Task: estimate the r²SCAN+rVV10 result for CoGaAl2 (space group Cmcm) (biaxially strained by -1% in the (010) plane).
Answer: density of states within about 0.2 eV of the Fermi level 0.344 states/eV per atom, energy relative to the unstrained cell 1.713 meV/atom and mean in-plane stress, positive in tension -2.103 GPa

Task: estimate the HSE06 result for MnPt3Ni4 (space group P4/mmm) (biaxially strained by -1% in the (001) plane) (remark: not the ground state).
Answer: calculated band gap 0.0 eV

Task: estimate the PBEsol result for Nb6MoPd (space group I4/mmm) (biaxially strained by -0.5% in the (110) plane).
Answer: calculated band gap 0.0 eV

Q: What does PBEsol give for ScBiO3 (space group P-1)?
A: The hole mass (harmonic mean over directions) is 2.290 m_e.

Q: What does r2SCAN give for Cu2ZnSnSe2Te2 (space group P1) (P1-type order, 67% pairs of dissimilar atoms) (remark: doubtful: it includes the strain energy of another functional's geometry)?
A: The energy relative to the C2 order is -3.649 meV/atom.

Q: What does MACE-MPA-0 (machine-learned potential) give for Ti2Co3NiSiGe3 (space group P1) (under uniaxial strain of -2% in the [100] direction)?
A: The volume is 14 Å³/atom.

Experiment gives As2Se3 (phase not stated) at ambient pressure a smallest direct gap of 2.2 eV (single crystal, optical absorption and photoconduction).
Q: What does HSE06+D3 give for As2Se3 (space group C2/m) (at 4.5 GPa)?
A: The calculated smallest direct gap is 0.979 eV and the hole mass (harmonic mean over directions) is 0.234 m_e.

Task: estimate the r2SCAN result for Mg2Hg3ZnS6 (space group P3m1).
Answer: hole mass (harmonic mean over directions) 0.388 m_e

Task: estimate the PBEsol result for InGaAl5Sb7 (space group R3m) (remark: doubtful: the gap is so narrow that the bands may be inverted).
Answer: electron effective mass 0.06 m_e

Task: estimate the r²SCAN+D3(BJ) result for OCl2 (space group I41/amd) (at a pressure of 0.5 GPa).
Answer: electron effective mass 0.76 m_e

Q: What does rev-vdW-DF2 give for Sn2TiSe3Te3 (space group P3m1)?
A: The density of states within about 0.2 eV of the Fermi level is 0.374 states/eV per atom.

Task: estimate the PET-OMat-S (machine-learned potential) result for Ag2PtI3Br (space group Amm2) (in the unit cell of K2PtI3Br) (remark: without LO-TO splitting).
Answer: highest zone-center phonon 221 cm-1